Compound, Symmetry, Theory, Energy of mixing from Cd3ZnS2Se2 and Hg3ZnS2Se2 in the Pmm2 structure [meV/atom]
CdHg5Zn2S4Se4, Amm2, DFT-r2SCAN, 0.684